Crystal, Theory, Result
O* on +2%-strained Ni/Ni/Cu(111), "RPA (VASP, k points: 16)", adsorption energy of oxygen at a coverage of 1/4 ML -2.28 eV
oxygen chemisorbed on a one-atom-thick platinum overlayer on the (111) face of gold, "BEEF-vdW (VASP, free layers: 2, k points: 12, layers: 4)", adsorption energy of oxygen at a coverage of 1/4 ML -1.37 eV
O/Ru(0001) system at an applied strain of -2%, the mean of r²SCAN and BEEF-vdW, adsorption energy of oxygen at a coverage of 1/4 ML -2.73 eV; adsorption energy E_ads of the O added between 1/4 and 1/2 ML -2.18 eV; energy of adsorption of additional oxygen from 1/2 up to 1 monolayer coverage -1.51 eV; change in work function at a coverage of 1/4 monolayer 0.25 eV; perpendicular stretch frequency ν_⊥ of O adatoms at 1/4 ML 498 cm-1; energy to exchange the top two layers with adsorbed oxygen 0.00 eV per atom
O* on the Pd(111)-supported Ir monolayer with -3% applied strain, PET-MAD (a learned potential), adsorption energy of oxygen at a coverage of 1/4 ML -3.50 eV; adsorption energy E_ads of the O added between 1/4 and 1/2 ML -2.72 eV; energy of adsorption of additional oxygen from 1/2 up to 1 monolayer coverage -0.95 eV; perpendicular stretch frequency ν_⊥ of O adatoms at 1/4 ML 553 cm-1
O/Au(111) system at an applied strain of -2%, the mean of r²SCAN and BEEF-vdW, adsorption energy of oxygen at a coverage of 1/4 ML 0.10 eV; change in work function at a coverage of 1/4 monolayer 0.82 eV; energy to exchange the top two layers with adsorbed oxygen 0.00 eV per atom
O/W(110) system at an applied strain of +2%, the mean of r²SCAN and BEEF-vdW, adsorption energy of oxygen at a coverage of 1/4 ML -4.21 eV; adsorption energy E_ads of the O added between 1/4 and 1/2 ML -4.16 eV; energy of adsorption of additional oxygen from 1/2 up to 1 monolayer coverage -3.63 eV; change in work function at a coverage of 1/4 monolayer -0.06 eV; perpendicular stretch frequency ν_⊥ of O adatoms at 1/4 ML 490 cm-1; energy to exchange the top two layers with adsorbed oxygen 0.00 eV per atom
oxygen chemisorbed on a one-atom-thick rhodium overlayer on osmium on the (0001) face of ruthenium at +3 percent strain, "HSE06 (VASP, k points: 12)", adsorption energy of oxygen at a coverage of 1/4 ML -1.80 eV; change in work function at a coverage of 1/4 monolayer 0.79 eV
oxygen adsorbed on +2.7%-strained Cu(111) with a subsurface Rh layer, "r²SCAN (our DFT code, free layers: 4, k points: 12, layers: 6)", adsorption energy of oxygen at a coverage of 1/4 ML -2.06 eV; adsorption energy E_ads of the O added between 1/4 and 1/2 ML -0.7 eV